Calculated properties

Within Boltzmann equation in r2SCAN, KSb (space group P21/c) is found to have a wave-like tunneling fraction of the lattice thermal conductivity at room temperature from the Boltzmann transport equation with r2SCAN of 16.75 %, a max-to-min anisotropy ratio of the phonon thermal conductivity at room temperature from r²SCAN BTE calculations of 1.68, a lattice contribution to the thermal conductivity along the least conducting axis at room temperature, calculated by solving the BTE with the r²SCAN functional of 0.51 W/mK, an average phonon broadening relative to mode frequency at room temperature from the BTE with the r2SCAN functional of 3.98 % and an average κ_L (r2SCAN, 300 K) of 0.652 W/mK.